Calculated properties

Formula & Symmetry & Case & Theory & Remark & Result \\
\hline
gas-phase dissociative ionization e⁻ + MoCp2Cl → MoCp2 + Cl⁺ + 2 e⁻ & - & - & PBE0-D3(BJ)//ωB97X-D3(BJ) & not checked against measurements & thermochemical threshold at 0 K 16.43 eV \\
molecular N$_{2}$ interstitial defect in amorphous InGaO (In/Ga = 2/1) & - & at a site beside a void where it rests at charge 0 as an N2 molecule, with N bonded to no metal, and N bonded to In at 2.35 Å, Fermi level at the conduction band minimum, against N2 gas & HSE06 (relaxed in HSE06) & a learned potential made the glass; not checked against measurements; without dispersion; one site in one model & formation energy at charge 0 1.50 eV \\
bond scission in adsorbed CH$_{3}$CH$_{2}$C yielding CH$_{3}$CHC* + H* on the Ni/Si termination of NiSi(010) (Miller indices for b < a < c) & - & - & rev-vdW-DF2 & - & C-H bond length in the transition state (breaking bond) 1.52 angstrom; magnitude of the imaginary vibrational wavenumber at the saddle point, slab kept rigid 860 1/cm; net QTAIM charge on the adsorbate in the transition state -1.43 e; change in forward activation energy on including zero-point energy -0.16 eV \\
two-layer PtS$_{2}$ with antiparallel alignment and atomic planes ordered AbC AcB from bottom to top & - & at -2% biaxial strain, sites lettered from the bottom, anions in capitals & optB86b-vdW & not checked against measurements & energy of the valence band top measured from the vacuum level above -5.953 eV; conduction band minimum relative to the top vacuum level -4.800 eV \\
bare TiN(100) & - & inhibitor layer of aniline (bound by aniline → C6H6N* + ½ H2), 1.78 nm² cell & RPBE//r2SCAN+rVV10 & r2SCAN+rVV10 missed its lab check on layers' densities and losses; its electronic state is in doubt & reaction energy per molecule for raising the grafting density from 0 to 0.6 nm⁻² 0.21 eV; reaction energy per molecule for raising the grafting density from 0.6 to 1.1 nm⁻² 0.21 eV; reaction energy per molecule for raising the grafting density from 1.1 to 1.7 nm⁻² 0.42 eV; reaction energy per molecule for raising the grafting density from 1.7 to 2.2 nm⁻² -0.19 eV; reaction energy per molecule for raising the grafting density from 2.2 to 2.8 nm⁻² 0.33 eV; reaction energy per molecule for raising the grafting density from 2.8 to 3.4 nm⁻² 0.43 eV \\
an isolated pair of neutral Be and Rh atoms & - & lowest electronic state found & scalar-relativistic r2SCAN & - & ΔE from the lowest to the next-lowest electronic configuration found at R = 1.5 Å 0.73 eV; ΔE from the lowest to the next-lowest electronic configuration found at R = 1.6 Å 0.74 eV \\
O-deficient site (V_O) with 2 H added, close to the a-Al$_{2}$O$_{3}$/a-InGaZn$_{4}$O$_{7}$ interface & - & 6.4 Å into the amorphous InGaZn4O7 from interface 1 & DFT (r2SCAN) & one site in one model; a lower structure may be missing; the passivant doesn't stay bonded at the defect; includes a wider rearrangement of the stack; not checked against measurements & DFT reaction energy of passivation against H$_{2}$ molecules, E$_{F}$ at mid-gap in amorphous InGaZn$_{4}$O$_{7}$ (negative values exothermic) -2.46 eV \\
clean (0001) surface of ruthenium & - & reaction HfCp(NMe2)3 → Hf(C5H5)(NMe2)2* + NMe2* (HfCp(NMe2)3 = (cyclopentadienyl)tris(dimethylamido)hafnium) at a full inhibitor layer of butanoic acid (bound by nPrCOOH → C4H7O2* + ½ H2; 6.3 per nm²), 1.57 nm² cell, gas at 10 Pa & transition-state theory on r2SCAN+rVV10 & not checked against measurements; a surface atom is drawn up, over an unknown barrier; an inhibitor lifts off the surface, over an unknown barrier; from a constrained structure, not a true saddle; includes a rearrangement of the surface; its electronic state is in doubt; the final products' energy is unknown; the inhibitors move aside, over an unknown barrier; with estimated vibrations & lg(r$_{net}$ / s⁻¹) per site, competing pathways excluded, T = 150 °C -77.4; lg(r$_{net}$ / s⁻¹) per site, competing pathways excluded, T = 250 °C -63.9; lg(r$_{net}$ / s⁻¹) per site, competing pathways excluded, T = 350 °C -54.8 \\
missing oxygen atom in a low-density amorphous InGaZnO$_{4}$ network of 5.53 g/cm³ & - & 168-atom sample no. 7 & HISS & a learned potential made the glass; not checked against measurements; corrected for the glass's own relaxation & E$_{CBM}$ − ε(+2/0), each charge state in its own ground-state site 0.20 eV \\
the reaction Ti(CH3CH(CH2)CH3)I3* → Ti(CH3C(CH2)CH3)I3* + H* on Al-terminated Al3Ti(110) & - & - & RPBE//rev-vdW-DF2 & this method puts whole depositions too far uphill & ΔE$_{r}$ (each adsorbed species calculated separately) 0.72 eV \\
ScAl & Pm$\bar{3}$m & antisite Sc on the Al sublattice (ScAl) & DFT (PBEsol) & it's magnetic in only some functionals & local magnetic moment of the Sc defect atom, positive when parallel to the cell's total moment 0.00 μB \\
a 5-layer stack of WSe2 in AbA CaC AbA BaB AbA stacking & - & sites lettered from the bottom, anions in capitals & DFT (LDA) & not checked against measurements & atom-averaged electrostatic potential of layer 2 minus that of layer 1 (counting from the bottom) 75.7 mV; atom-averaged electrostatic potential of layer 3 minus that of layer 2 (counting from the bottom) -62.1 mV; atom-averaged electrostatic potential of layer 4 minus that of layer 3 (counting from the bottom) -1.1 mV; atom-averaged electrostatic potential of layer 5 minus that of layer 4 (counting from the bottom) -13.2 mV \\
monoclinic ZrO$_{2}$($\bar{1}$11), hydroxylated (4.5 bridging OH per nm²) & - & reaction O-H* + Hf(MeCp)2Me(OMe) → O-Hf(MeCp)2Me* + MeOH (Hf(MeCp)2Me(OMe) = methoxo(methyl)bis(methylcyclopentadienyl)hafnium), 1.33 nm² cell & HSE06-D3(BJ)//r2SCAN+rVV10 & not checked against measurements & ΔE$_{rxn}$ (separated reactants → adsorbed products) -2.07 eV; reaction energy including product desorption, relative to the separated reactants -1.36 eV; byproduct desorption energy, E$_{des}$ 0.72 eV \\
non-crystalline Al$_{2}$O$_{3}$ carrying 7.2 OH per nm² of surface & - & surface O atom (bonded to H and Al, and to Al of the adsorbate; level with the adsorbate-free surface's top heavy atom) beside intact adsorbed Al(NMe2)3, coverage 0.90 per nm² & PBEsol ΔSCF on r2SCAN+rVV10 geometries & its lab check passed, but had no case like this; one small patch, and a learned potential made the glass; the surface is metastable, as it has a lower form; at best metastable, as a reacted form is lower; a bond of the surface opens & oxygen 1s ionisation energy referred to the adsorbate-free surface's vacuum level after calibration against a single measured line 538.12 eV; O 1s relative binding energy (substrate line set to zero) 2.08 eV \\
polar orthorhombic (Pca21) HfO$_{2}$ with In on 6.25% of the cation sites and compensating vacancies on 1.56% of the O sites & - & stress-free, one quasi-random Hf30In2O63 cell & r2SCAN+rVV10 & - & ECN(In) 6.1; average bond length of In 2.180 angstrom; ECN(Hf) 6.7; average bond length of Hf 2.129 angstrom; ECN(O) 3.4; average bond length of O 2.131 angstrom \\
the aqueous cleavage of the Si-O bond of Si(OH)3-OSi(OH)F2 (a cluster model of SiO2) by HF2⁻ & - & 3 further explicit waters, etchant at 1 mol/L, associative path & ωB97M-V/C-PCM//B3LYP-D4 & this method missed its lab check; the change with temperature is unreliable & log10 of the pseudo-first-order Eyring rate constant per bond in s⁻¹ at 80 °C and 1 mol/L etchant 6.6 \\
the reaction HCOOH* → HCO* + OH* on Mo(110) & - & - & rev-vdW-DF2 & not checked against measurements & ΔE$_{r}$ (each adsorbed species calculated separately) -1.50 eV \\
wurtzite-type Al$_{0.75}$Sc$_{0.25}$N containing Si at 6.25% of cation sites and charge-balancing cation vacancies at 2.08% of cation sites & - & stress-free, one quasi-random Al32Sc12Si3N48 cell, uniform polarization reversal through the layered hexagonal structure & DFT (r2SCAN) & the same calculation in r2SCAN+rVV10 missed its lab check; real films switch at far lower fields & forward intrinsic coercive field (maximum-slope estimate from the switching path) 20.3 MV/cm; homogeneous-switching coercive field from the path's steepest slope, backward 21.6 MV/cm \\
deposition of MoSi$_{2}$(s) from Mo(C$_{6}$H$_{6}$)$_{2}$(g) and 4 SiH$_{3}$Cl(g), releasing 2 C$_{6}$H$_{6}$(g), 2 SiCl$_{2}$(g) and 6 H$_{2}$(g) & - & - & RPBE//rev-vdW-DF2 & this method missed its lab check, putting depositions too far uphill & electronic reaction energy ΔE$_{r}$ -0.69 eV; reaction free energy ΔG(T = 200 °C, p$_{i}$ = 1 bar for each gas) -3.85 eV; reaction free energy ΔG(T = 300 °C, p$_{i}$ = 1 bar for each gas) -4.45 eV; reaction free energy ΔG(T = 400 °C, p$_{i}$ = 1 bar for each gas) -5.06 eV \\
gas-phase dissociation TiCpBr3⁻ → TiBr3⁻ + Cp & - & - & ωB97M-V//ωB97X-D3(BJ) & not checked against measurements; far from the other functionals & dissociation energy (T = 0 K) 3.18 eV \\
porous methylated silica glass (SiCOH) containing two CH3 groups per three Si (modeled by Si$_{27}$C$_{18}$O$_{45}$H$_{54}$) & - & reaction Si-CH3 + H2 → Si-H + CH4 of one molecule with one Si-CH3 bond, at one 1.84 Å bond picked as typical, with the attacked Si bonded to 3 O and 1 C, and the leaving C to 3 H and 1 Si at angles of 111°, 111° and 111° to the bond & rev-vdW-DF2 on r2SCAN+rVV10 geometries & barely checked against measurements; the glass is a bond-switching model; other bonds change too; probably about 0.2 eV too low, to judge by coupled cluster on molecules & transition-state energy relative to the gas-phase molecule and pristine glass 3.00 eV; activation barrier ΔE‡ referenced to the molecule's most stable precursor state at the bond 3.08 eV \\
an isolated pair of neutral B and Pd atoms & - & lowest electronic state found, head-on collision, by centre-of-mass energy & scalar-relativistic LDA & not checked against measurements & r$_{min}$(E = 1 eV) 1.284 angstrom; r$_{min}$(E = 3 eV) 1.239 angstrom; r$_{min}$(E = 10 eV) 1.132 angstrom; r$_{min}$(E = 30 eV) 0.980 angstrom; r$_{min}$(E = 100 eV) 0.782 angstrom; r$_{min}$(E = 300 eV) 0.586 angstrom \\
superlattice extrinsic stacking fault on (1 1 1) with displacement vector 1/3[-1 -1 2] on each of two planes in L12 Al3Sc & - & - & r2SCAN + Landauer transport & this method missed its lab check on pure metals' clean boundaries & AR 0.845 fΩ m²; 1 − T̄ (T̄ = mean electron transmission probability) 31.5 %; ballistic Landauer conductance per unit area 0.3724 ×10¹⁵ S/m² \\
stack of two antiparallel HfSe$_{2}$ monolayers slipping from the AbC AcB to the AbC BaC stacking sequence & - & under a vertical pressure of 2 GPa, sites lettered from the bottom, anions in capitals & DFT (LDA) & not checked against measurements & 2D elastic stiffness constant C$_{11}$ of the monolayer 75.6 N/m; 2D elastic stiffness constant C$_{12}$ of the monolayer 14.1 N/m \\